DFT results

| crystal | space group | theory | maximum ρλ over the transport axes [×10⁻¹⁶ Ω m²] |
|---|---|---|---|
| LaCoPdGe2 | I-4m2 | r2SCAN meta-GGA | 30.0 |
| Y8GeP3Te3 | R-3m | r²SCAN+rVV10 | 54.6 |